Crystal; Space group; System; Theory; Remark; Result
TiOsIn2; F-43m; -; SevenNet-l3i5 (machine-learned potential); -; V/N 18.5 Å³/atom
LaAt3; Cmcm, #63; -; HSE06+D3(BJ); -; computed bandgap 1.90 eV
Pb3SnSe4; P4/mmm; -; GFN1-xTB (tight binding); -; lowest optical phonon frequency at Γ (imaginary shown as negative) 26.69 cm^-1
InAlSb2; P-4m2, #115; under biaxial strain of -0.8% in the (001) plane; HSE06; without LO-TO splitting; highest optical phonon frequency at Γ 330 cm^-1
WTaC2; Pmm2, #25; -; PBEsol; without LO-TO splitting; highest optical phonon frequency at Γ 652 cm^-1
NbAsP; C2/m, #12; +1.2% shear, axes [001] and [010]; SevenNet-0 (machine-learned potential); without LO-TO splitting; highest optical phonon frequency at Γ 286 cm^-1
In4S4TeSe; Imm2, #44; +1.5% shear, axes [010] and [001]; PBEsol; without LO-TO splitting; highest optical phonon frequency at Γ 337 cm^-1
NaO2Cl; C2/c, #15; -; r²SCAN; -; "smallest first-neighbour distance of sodium 2.391 Å; longest Na–neighbour distance in the first coordination sphere 2.498 Å"